Calculated properties

| compound | space group | functional | remark | E$_{form}$ [eV atom⁻¹] | experiment |
|---|---|---|---|---|---|
| Ni$_5$Pt$_2$Rh | I4/mmm | AM05 | doubtful: it includes the strain energy of another functional's geometry | -0.03 | - |
| ReRb$_2$I$_6$ | Fm-3m | HSE06 | not the ground state | -0.91 | - |
| Ta2Al3 | Fdd2 | PBEsol | - | -0.20 | Ta2Al3 (phase not stated): formation enthalpy -94.6 kJ/mol (298 K, Knudsen effusion mass spectrometry) |
| Sc2GeTe | R3m | MS-B86bl | doubtful: it includes the strain energy of another functional's geometry | -0.99 | - |
| Sc5SnTe5 | C2/m | SevenNet-l3i5 (machine-learned potential) | - | -1.11 | - |
| In$_2$Zn$_5$Te$_4$Se$_4$ | C2 | HSE06 | - | -0.66 | - |
| SnZrScC | P-6m2 | PBEsol | - | -0.84 | - |
| AgMg$_5$CaSr | Pm | PBEsol | - | -0.09 | - |
| RuIrCu3Al5 | Cm | r²SCAN | - | -0.47 | - |
| InCuTeS | P1 | HSE06 | - | -0.47 | - |
| Al$_8$Cu$_2$Ni$_2$PtCo$_3$ | I4mm | MACE-MPA-0 (machine-learned potential) | - | -0.56 | - |
| PdCo$_5$Fe | R3m | MACE-MPA-0 (machine-learned potential) | - | 0.09 | - |